Simulation summary

| compound | space group | theory | shear modulus G [GPa] | Young's modulus of elasticity [GPa] |
|---|---|---|---|---|
| lead sulfide PbS$_{3}$ | P2$_{1}$/m, #11 | r²SCAN | 8 | 20 |